DFT results

## ScGa (space group Cmcm)
r²SCAN results
width of hyperbolic range: 0.00 eV
mean interband ε2 from 800 to 2500 nm: 26

## Ir2 Zn5 (space group C2/c)
r²SCAN results
width of hyperbolic range: 0.00 eV
mean interband ε2 from 800 to 2500 nm: 37

## Mg5 Sn2 (space group Ibam)
r²SCAN results
width of hyperbolic range: 0.00 eV
mean interband ε2 from 800 to 2500 nm: 34

## Cu1 In4 Pt1 (space group P4/mmm)
r²SCAN results
width of hyperbolic range: 0.00 eV
mean interband ε2 from 800 to 2500 nm: 30

## Mg2Pd5SnSi2 (space group P4/mbm)
r²SCAN results
width of hyperbolic range: 0.00 eV
mean interband ε2 from 800 to 2500 nm: 45

## Al1 Cu2 Y2 (space group P4/mbm)
r²SCAN results
width of hyperbolic range: 0.00 eV
mean interband ε2 from 800 to 2500 nm: 34

## Ca3 In12 Mg1 (space group P4/mmm)
r²SCAN results
width of hyperbolic range: 0.00 eV
mean interband ε2 from 800 to 2500 nm: 65

## Ca1 Mg6 Zn6 (space group P6/mmm)
r²SCAN results
width of hyperbolic range: 0.00 eV
mean interband ε2 from 800 to 2500 nm: 69

## Ni1 Pt2 Sc3 (space group P4/mmm)
r²SCAN results
width of hyperbolic range: 0.00 eV
mean interband ε2 from 800 to 2500 nm: 11

## Y4ScS4 (space group I4/m)
r²SCAN results
width of hyperbolic range: 0.00 eV
mean interband ε2 from 800 to 2500 nm: 31

## Ag1 Au3 Sc1 (space group Cm)
r²SCAN results
width of hyperbolic range: 0.00 eV
mean interband ε2 from 800 to 2500 nm: 21

## Ag4 Ga2 Zn5 (space group P2/m)
r²SCAN results
width of hyperbolic range: 0.00 eV
mean interband ε2 from 800 to 2500 nm: 64

## Zr2CrFe3 (space group P63/mmc)
r²SCAN results
width of hyperbolic range: 0.00 eV
mean interband ε2 from 800 to 2500 nm: 54

## Bi1 Ir1 Zn1 (space group I4/mmm)
r²SCAN results
width of hyperbolic range: 0.00 eV
mean interband ε2 from 800 to 2500 nm: 42

## La6 Mg5 Sb1 (space group Cmmm)
r²SCAN results
width of hyperbolic range: 0.00 eV
mean interband ε2 from 800 to 2500 nm: 36

## Ir1 Ni1 Se4 (space group P2/m)
r²SCAN+rVV10 results
width of hyperbolic range: 0.00 eV
mean interband ε2 from 800 to 2500 nm: 32